isolated S⁰–V⁰ atom pair, energetically most favorable electronic state identified / scalar-relativistic r²SCAN / highest occupied orbital energy (1.8 Å apart): -4.18 eV